| crystal | space group | case | measured | theory | remark | result |
|---|---|---|---|---|---|---|
| Sn₂Se₃S | R3̄m | - | - | MACE-MPA-0 (machine-learned potential) | - | formation enthalpy -0.37 eV atom⁻¹ |
| Sc₅Al₂As₇ | C2/m | - | - | DFT-PBEsol | - | formation enthalpy -1.00 eV atom⁻¹ |
| In₂SbI | - | 2D slab | - | RPBE | - | hole conductivity effective mass (directional harmonic mean) 0.164 m₀ |
| rock-salt TiN | Fm-3m | - | - | revTPSS | - | electronic density of states near the Fermi level (within about 0.2 eV) 0.412 states/eV per atom; mean carrier speed at the Fermi energy 7.221 10⁵ m/s |
| Cs₅Mn₃O₆ | I4̄2d | - | - | PBE+U | - | formation enthalpy -1.61 eV atom⁻¹ |
| KScO₂ | R3̄m | uniaxial strain ∥ [11̄00]: -3% | - | DFT (LDA) | - | strain energy per atom 8.229 meV atom⁻¹; σ (uniaxial, tension positive) -6.767 GPa |
| Al2B2N3Sb | Amm2 | at 8 GPa | - | RPBE | - | electronic density of states near the Fermi level (within about 0.2 eV) 0.163 states/eV per atom |
| Gd2O3 | P-4m2 | - | Gd2O3 (monoclinic, C2/m): shear modulus 58 GPa (polycrystal, 293 K, zero porosity, read from graph); Gd2O3 (phase not stated): Young's modulus 124 GPa (ceramic, containing about 2% Tb, sintered at 1500 C) | DFT-PBEsol | - | arithmetic mean of the Voigt and Reuss shear moduli 45.89 GPa; Hill-averaged Young's modulus 121.1 GPa; c11 189.2 GPa; c12 98.03 GPa; c13 59.40 GPa; c33 198.0 GPa |
| TaW₃C₂ | P6₃/mmc | (101̄0) biaxial strain, ε = -0.75% | - | DFT-PBEsol | - | electronic density of states near the Fermi level (within about 0.4 eV) 0.668 states/eV per atom; strain energy per atom 2.265 meV atom⁻¹; average in-plane stress (tensile positive) -3.198 GPa |
| magnesium antimonate | Cmmm | - | - | PBEsol+D3(BJ) | doubtful: it includes the strain energy of another functional's geometry | energy relative to the P42/mnm ordering 70.20 meV atom⁻¹ |
| GaScInN₃ | P3m1 | - | - | DFT-PBE | - | effective mass of electrons 0.17 m₀ |
| VMoS₅ | I4mm | - | - | PET-OMat-S (machine-learned potential) | - | formation enthalpy -0.21 eV atom⁻¹ |